DFT results

[RPBE on rescaled r2SCAN geometries] copper (Cu) (space group Fm-3m), substitutional Ti-Ti pair on Cu sites, 108 atoms in the defect-free supercell (remark: not checked against measurements; the interaction reaches far, so further shells and periodic images may matter; only an order of magnitude, with no vibrational entropy): base-10 logarithm of the mass-action constant for pair formation at 100 °C (dilute solution, concentrations per host atom) = 2.7, base-10 logarithm of the mass-action constant for pair formation at 400 °C (dilute solution, concentrations per host atom) = 2.0